First-principles data

BaPd3Sb in Imma by r²SCAN => density of states at the Fermi energy 0.34 per eV per atom
Ca5Cu2Au in I4/mcm by r²SCAN => density of states at the Fermi energy 0.55 per eV per atom
Th11Ru12C18 in I-43m by r²SCAN => density of states at the Fermi energy 0.34 per eV per atom
BaInSn2 in Pnma by r²SCAN => density of states at the Fermi energy 0.35 per eV per atom
Sc6AsS3 in P21/m by r²SCAN => density of states at the Fermi energy 0.57 per eV per atom
Y2PtGa2 in C2/m by r²SCAN => density of states at the Fermi energy 0.43 per eV per atom
BaNi2Ga9 in P6/mmm by r²SCAN => density of states at the Fermi energy 0.34 per eV per atom
MgPt2In in P4/mmm by r²SCAN => density of states at the Fermi energy 0.23 per eV per atom
Ce3Os in Pnma by r²SCAN => density of states at the Fermi energy 1.74 per eV per atom
La4IrTe2Se in P2/m by r2SCAN+rVV10 => density of states at the Fermi energy 0.73 per eV per atom
GaSn4Te5 in Immm by r2SCAN+rVV10 => density of states at the Fermi energy 0.34 per eV per atom
BaMg4Mn6O15 in Im-3m by r2SCAN+U => density of states at the Fermi energy 0.061 per eV per atom
Sc2Ir5InSi2 in P4/mbm by r²SCAN => density of states at the Fermi energy 0.26 per eV per atom
NpSi in Pnma by r²SCAN => density of states at the Fermi energy 0.61 per eV per atom
Fe2IrPt9 in P4/mmm by r²SCAN => density of states at the Fermi energy 0.91 per eV per atom
Pd3Cu2In in Cmmm by r²SCAN => density of states at the Fermi energy 0.26 per eV per atom